| Crystal | Case | Method | Remark | ΔE_seg (reference: same defect in bulk NiSi, negative = segregation favored) [eV] |
|---|---|---|---|---|
| diffusion of the pair of substitutional Cu and a vacancy on Si sites along the (011) twin boundary in MnP-type NiSi | - | DFT-PBEsol | not checked against measurements | -0.34 |
| diffusion of the Ni vacancy along the coincidence interface of Pnma NiSi(010) with two sheets of graphene | 4:21 surface unit cell match, twist angle 12.6°, graphene strain 2.4% and 1% | RPBE+D4 | the same calculation in r2SCAN missed its lab check; an idealized interface; may depend on the cell's width | -1.57 |